Calculated properties

An O atom (neighbours Ga at 1.82 Å (which has 4 O), Zn at 1.94 Å (4 O), Zn at 1.96 Å (4 O); 2.59 Å from the defect) at interstitial H (charge 0; as H on metal; nearest metals Zn at 1.7 Å, Zn at 1.8 Å, Ga at 2.6 Å, Ga at 3.3 Å and Zn at 3.3 Å) in InGaZnO4 in a low-density amorphous state at 5.53 g/cm³ was studied in LAK on r2SCAN geometries (remark: a learned potential made the glass; this form is never the stable one in HSE06), where its isotropic ¹⁷O hyperfine coupling equals -27.0 MHz, its principal ¹⁷O hyperfine value (smallest in size) equals -16.5 MHz, its principal ¹⁷O hyperfine value (middle in size) equals -16.8 MHz and its principal ¹⁷O hyperfine value (largest in size) equals -47.6 MHz.